Simulation summary

We ran the Boltzmann equation for a metal (on r²SCAN's electron-phonon coupling, with PBEsol's spin-orbit correction) on NiAs-type ScTe and found that its mean free path of electrons at 300 K in r2SCAN, with any correction for spin-orbit coupling is 4.8 nm, its phonon-limited resistivity at 300 K in r2SCAN, with any correction for spin-orbit coupling is 43.59 μΩ cm, its resistivity at 300 K of a square wire 8 nm wide in r2SCAN, with any correction for spin-orbit coupling is 38.3 μΩ cm, its Drude lifetime of the electrons at 300 K is 11.5 fs, its ratio of the highest to the lowest resistivity by direction in r2SCAN, with any correction for spin-orbit coupling is 2.16 and its phonon-limited resistivity at 300 K along the best direction in r2SCAN, with any correction for spin-orbit coupling is 27.99 μΩ cm.
We ran the Boltzmann equation for a metal (on r²SCAN's electron-phonon coupling, with PBEsol's spin-orbit correction) on NaCl-type ThN and found that its mean free path of electrons at 300 K in r2SCAN, with any correction for spin-orbit coupling is 4.4 nm, its phonon-limited resistivity at 300 K in r2SCAN, with any correction for spin-orbit coupling is 21.92 μΩ cm, its resistivity at 300 K of a square wire 8 nm wide in r2SCAN, with any correction for spin-orbit coupling is 31.1 μΩ cm, its Drude lifetime of the electrons at 300 K is 4.95 fs, its ratio of the highest to the lowest resistivity by direction in r2SCAN, with any correction for spin-orbit coupling is 1.00 and its phonon-limited resistivity at 300 K along the best direction in r2SCAN, with any correction for spin-orbit coupling is 21.92 μΩ cm.
When TiNbC2 in R-3m is calculated with phonons alone in r²SCAN, at 300 K, the mean free path of electrons at 300 K in r2SCAN, with any correction for spin-orbit coupling is 5.6 nm and the phonon-limited resistivity at 300 K in r2SCAN, with any correction for spin-orbit coupling is 18.84 μΩ cm.
We ran the Boltzmann equation for a metal (on r²SCAN's electron-phonon coupling, with PBEsol's spin-orbit correction) on Sc5GeTe5 in C2/m and found that its mean free path of electrons at 300 K in r2SCAN, with any correction for spin-orbit coupling is 10.3 nm, its phonon-limited resistivity at 300 K in r2SCAN, with any correction for spin-orbit coupling is 37.28 μΩ cm, its resistivity at 300 K of a square wire 8 nm wide in r2SCAN, with any correction for spin-orbit coupling is 56.1 μΩ cm, its Drude lifetime of the electrons at 300 K in r2SCAN, with any correction for spin-orbit coupling is 20.8 fs, its ratio of the highest to the lowest resistivity by direction in r2SCAN, with any correction for spin-orbit coupling is 1.21 and its phonon-limited resistivity at 300 K along the best direction in r2SCAN, with any correction for spin-orbit coupling is 33.94 μΩ cm.
When Sr3Cu4Sb4 in C2/m is calculated with the Boltzmann equation for a metal (on r²SCAN's electron-phonon coupling, with PBEsol's spin-orbit correction), the mean free path of electrons at 300 K in r2SCAN, with any correction for spin-orbit coupling is 14.2 nm, the phonon-limited resistivity at 300 K is 50.59 μΩ cm, the resistivity at 300 K of a square wire 8 nm wide in r2SCAN, with any correction for spin-orbit coupling is 47.5 μΩ cm, the Drude lifetime of the electrons at 300 K in r2SCAN, with any correction for spin-orbit coupling is 25.9 fs, the ratio of the highest to the lowest resistivity by direction in r2SCAN, with any correction for spin-orbit coupling is 12.06 and the phonon-limited resistivity at 300 K along the best direction in r2SCAN, with any correction for spin-orbit coupling is 24.21 μΩ cm.
We ran phonons alone in r²SCAN, at 300 K on Mg6Ni16Ge7 in Fm-3m and found that its mean free path of electrons at 300 K in r2SCAN, with any correction for spin-orbit coupling is 3.8 nm and its phonon-limited resistivity at 300 K is 63.46 μΩ cm.
When La2Th3 in R-3m is calculated with the Boltzmann equation for a metal (on r²SCAN's electron-phonon coupling, with PBEsol's spin-orbit correction), the mean free path of electrons at 300 K in r2SCAN, with any correction for spin-orbit coupling is 2.2 nm, the phonon-limited resistivity at 300 K is 88.28 μΩ cm, the resistivity at 300 K of a square wire 8 nm wide in r2SCAN, with any correction for spin-orbit coupling is 97.4 μΩ cm, the Drude lifetime of the electrons at 300 K in r2SCAN, with any correction for spin-orbit coupling is 3.8 fs, the ratio of the highest to the lowest resistivity by direction in r2SCAN, with any correction for spin-orbit coupling is 1.33 and the phonon-limited resistivity at 300 K along the best direction in r2SCAN, with any correction for spin-orbit coupling is 81.04 μΩ cm.
When ZrNbTc in I4mm is calculated with phonons alone in r²SCAN, at 300 K, the mean free path of electrons at 300 K in r2SCAN, with any correction for spin-orbit coupling is 9.0 nm and the phonon-limited resistivity at 300 K is 11.58 μΩ cm.
When Y3Se2S2 in C2/m is calculated with phonons alone in r²SCAN, at 300 K, the mean free path of electrons at 300 K in r2SCAN, with any correction for spin-orbit coupling is 8.6 nm and the phonon-limited resistivity at 300 K in r2SCAN, with any correction for spin-orbit coupling is 38.45 μΩ cm.
We ran phonons alone in r²SCAN, at 300 K on CaCu4P2 in P42/mnm and found that its mean free path of electrons at 300 K in r2SCAN, with any correction for spin-orbit coupling is 20.0 nm and its phonon-limited resistivity at 300 K is 16.86 μΩ cm.
We ran phonons alone in r²SCAN, at 300 K on La7Ni3 in P63mc and found that its mean free path of electrons at 300 K in r2SCAN, with any correction for spin-orbit coupling is 0.9 nm and its phonon-limited resistivity at 300 K is 382.58 μΩ cm.
We ran phonons alone in r²SCAN, at 300 K on B2 RhZn and found that its mean free path of electrons at 300 K in r2SCAN, with any correction for spin-orbit coupling is 17.2 nm and its phonon-limited resistivity at 300 K is 4.70 μΩ cm.
We ran the Boltzmann equation for a metal (on r²SCAN's electron-phonon coupling, with PBEsol's spin-orbit correction) on HfTaC2 in R-3m and found that its mean free path of electrons at 300 K in r2SCAN, with any correction for spin-orbit coupling is 6.2 nm, its phonon-limited resistivity at 300 K is 17.02 μΩ cm, its resistivity at 300 K of a square wire 8 nm wide in r2SCAN, with any correction for spin-orbit coupling is 30.4 μΩ cm, its Drude lifetime of the electrons at 300 K in r2SCAN, with any correction for spin-orbit coupling is 7.0 fs, its ratio of the highest to the lowest resistivity by direction in r2SCAN, with any correction for spin-orbit coupling is 1.12 and its phonon-limited resistivity at 300 K along the best direction in r2SCAN, with any correction for spin-orbit coupling is 15.83 μΩ cm.
When CaPtAl in Pnma is calculated with the Boltzmann equation for a metal (on r²SCAN's electron-phonon coupling, with PBEsol's spin-orbit correction), the mean free path of electrons at 300 K in r2SCAN, with any correction for spin-orbit coupling is 6.5 nm, the phonon-limited resistivity at 300 K in r2SCAN, with any correction for spin-orbit coupling is 32.30 μΩ cm, the resistivity at 300 K of a square wire 8 nm wide in r2SCAN, with any correction for spin-orbit coupling is 26.2 μΩ cm, the Drude lifetime of the electrons at 300 K is 12.2 fs, the ratio of the highest to the lowest resistivity by direction in r2SCAN, with any correction for spin-orbit coupling is 3.95 and the phonon-limited resistivity at 300 K along the best direction in r2SCAN, with any correction for spin-orbit coupling is 18.00 μΩ cm.
We ran the Boltzmann equation for a metal (on r²SCAN's electron-phonon coupling, with PBEsol's spin-orbit correction) on epsilon-W2C and found that its mean free path of electrons at 300 K in r2SCAN, with any correction for spin-orbit coupling is 2.0 nm, its phonon-limited resistivity at 300 K is 60.25 μΩ cm, its resistivity at 300 K of a square wire 8 nm wide in r2SCAN, with any correction for spin-orbit coupling is 67.6 μΩ cm, its Drude lifetime of the electrons at 300 K in r2SCAN, with any correction for spin-orbit coupling is 4.0 fs, its ratio of the highest to the lowest resistivity by direction in r2SCAN, with any correction for spin-orbit coupling is 1.11 and its phonon-limited resistivity at 300 K along the best direction in r2SCAN, with any correction for spin-orbit coupling is 56.31 μΩ cm. When W2C (L'3 type, hexagonal, P63/mmc) is measured, the resistivity is 80 μΩ cm.
We ran phonons alone in r²SCAN, at 300 K on NbMoS4 in Pm and found that its mean free path of electrons at 300 K in r2SCAN, with any correction for spin-orbit coupling is 1.9 nm and its phonon-limited resistivity at 300 K in r2SCAN, with any correction for spin-orbit coupling is 222.76 μΩ cm.